Computed values

1. otherwise H-covered Si(111), band of the bend of SiH bonded to three Si (2 modes per cell) at the reacting site after the step SiH2Cl2(g) → SiH2Cl* + Cl* (at two neighbouring top atoms (bare Si and bare Si)), 1.2 nm² cell: rev-vdW-DF2 (remark: not checked against measurements; the product may have lower forms) IR intensity per cell with the field normal to the surface 0.0 km/mol
2. Ru(0001), with a quarter layer of O in hcp hollows (2×2), band of the skeletal bend at N bonded to two C and two Ru (mixed with the antisymmetric Ru-N stretch of N bonded to two C and two Ru; the 2nd highest in wavenumber of 3 such; one mode per cell) at the reacting site after the step Ti(NMe2)4 → Ti(NMe2)3* + NMe2*, 1.0 nm² cell: PBEsol (remark: not checked against measurements; the product may have lower forms) IR intensity per cell with the field normal to the surface 0.0 km/mol
3. uncovered (111) face of iridium, band of the antisymmetric deformation of CH3 bonded to Pt (mixed with the antisymmetric deformation of CH3 bonded to C; antisymmetric deformation of CH3 bonded to Ir; 5 modes per cell) at the reacting site after the step Pt(MeCp)Me3 → Pt(MeCp)Me2* + Me*, 1.0 nm² cell: PBEsol (remark: not checked against measurements; other bonds also changed, which the equation doesn't show; the product may have lower forms) IR intensity per cell with the field normal to the surface 2.3 km/mol
4. amorphous InGaZnO4 with 6.9 OH per nm², band of the bend of OH bonded to Ga (mixed with the bend of OH bonded to two Zn; the higher in wavenumber of 2 such; one mode per cell) at the reacting site after the step O-H* + AlMe3 → O-AlMe2* + CH4, 1.2 nm² cell: PBEsol (remark: not checked against measurements; one small patch, and a learned potential made the glass; the product may have lower forms) IR intensity per cell with the field normal to the surface 1.8 km/mol
5. α-cristobalite SiO2(101) with 4.9 single silanols per nm², band of the Si-O stretch of OH bonded to Si (mixed with the motion of the slab's own bonds; 3 modes per cell) at the reacting site after the step Y-O-H* + HfCl4 → Y-O-HfCl3* + HCl (earlier: YCp3 binds at O-H and loses Cp as CpH, then H2O replaces the grafted group's Cp with OH, releasing CpH (twice)), 1.6 nm² cell: PBEsol (remark: not checked against measurements; another conformer than in r2SCAN+rVV10; one OH had gained or lost an atom beforehand, which the equation doesn't show; the product may have lower forms; rough, from few k-points) infrared intensity per cell, sum of the two in-plane polarizations 200 km/mol
6. uncovered (111) face of aluminum, band of the antisymmetric C-H stretch of CH3 bonded to C (4 modes per cell) at the reacting site after the step Ru(dmbd)(CO)3 → Ru(dmbd)(CO)2* + CO* (dmbd = 2,3-dimethylbutadiene), 1.1 nm² cell: rev-vdW-DF2 (remark: not checked against measurements; the product may have lower forms) IR intensity per cell with the field normal to the surface 8.8 km/mol
7. uncovered (111) face of copper, band of the Mo-O stretch of O bonded to Mo (one mode per cell) at the reacting site after the step MoO2Cl2 → MoOCl2* + O*, 0.9 nm² cell: rev-vdW-DF2 (remark: not checked against measurements; the product may have lower forms) IR intensity per cell with the field normal to the surface 21 km/mol
8. Ge(100)-(2×1) surface made up of H–Ge–Ge–OH dimers with all OH groups on one side of the row, band of the Ge-O stretch of O bonded to Ge and Hf (mixed with the Hf-O stretch of O bonded to Ge and Hf; the lower in wavenumber of 2 such; one mode per cell) at the reacting site after the step O-H* + Hf(NMe2)4 → O-Hf(NMe2)3* + HNMe2, 1.3 nm² cell: r²SCAN+rVV10 (remark: not checked against measurements; the product may have lower forms) IR intensity per cell with the field normal to the surface 4.0 km/mol